Simulation summary

r2SCAN+rVV10 run on clean tungsten (110) surface, bis(ethylcyclopentadienyl)ruthenium adsorbed on a full inhibitor layer of aniline (bound by aniline → C6H6N* + ½ H2; 2.0 per nm²), less one molecule per cell,, 1.48 nm² of surface per supercell finished: closest C···W contact, C of the molecule to W of the surface = 2.20 angstrom, closest Ru···W contact, Ru of the molecule to W of the surface = 2.42 angstrom, vertical distance of the precursor's Ru above the undisturbed layer's highest heavy atom = -0.4 angstrom, total Bader charge of the adsorbed molecule = -2.14 e